| compound | space group | system | theory | remark | on-site force constant of Cr (softest direction) [eV/Å²] | on-site force constant of Cr (intermediate direction) [eV/Å²] | on-site force constant of Cr (stiffest direction) [eV/Å²] |
|---|---|---|---|---|---|---|---|
| zinc-blende AlAs | F-43m | Cr on Al's site, charge -1, 4 unpaired electrons | DFT (PBEsol) | from a small supercell, whose images affect the defect strongly; sensitive to a small gap between the defect's levels | 7.1 | 9.4 | 9.6 |